Computed values

formula & symmetry & method & remark & energy of mixing from CuC2NH2Br and CuC2NH2I in the P-1 structure [meV/atom] \\
\hline
Cu2C4N2H4IBr & P1 & DFT-LDA & doubtful: it includes the strain energy of another functional's geometry & 3.876 \\